Computed values

tmeda adsorbed on Co/Si-terminated CoSi2(110), tmeda: tetramethylethylenediamine | rev-vdW-DF2 | minimum adsorbate–surface N–Co distance: 2.28 angstrom | maximum C-N bond length within the adsorbate: 1.50 angstrom | length of the C–C bond in the adsorbed state: 1.53 angstrom
Co(CO)2(NO) adsorbed on Co(0001) | rev-vdW-DF2 (remark: a ligand is bound by another atom than usual; some starts fell apart, so it may be short-lived) | minimum adsorbate–surface N–Co distance: 1.84 angstrom | maximum Co-O bond length within the adsorbate: 2.05 angstrom | maximum C-O bond length within the adsorbate: 1.26 angstrom | cobalt–carbon bond length in the adsorbate: 2.23 angstrom